W substituting for Al at the Σ5 (310)[001] symmetric tilt grain boundary in RuAl with the CsCl structure, Al-site substitution, d = 2.5 Å from the GB plane, GB area per solute 0.84 nm²
functional: r2SCAN meta-GGA
remark: not checked against measurements
bulk-to-segregation-site energy difference for the solute, substitutional in bulk RuAl as reference (negative = exothermic segregation): 0.90 eV